Calculated properties

[r2SCAN+rVV10] La,Gd-codoped polar orthorhombic (Pca2_1) Hf0.5Zr0.5O2 with La on 6.25% and Gd on 6.25% of the cation sites and compensating vacancies on 3.12% of the O sites, stress-free, one quasi-random Hf14Zr14La2Gd2O62 cell: cell volume divided by the number of cation sites = 34.70 Å3, mean anion polar displacement (fluorite reference) = 0.237 angstrom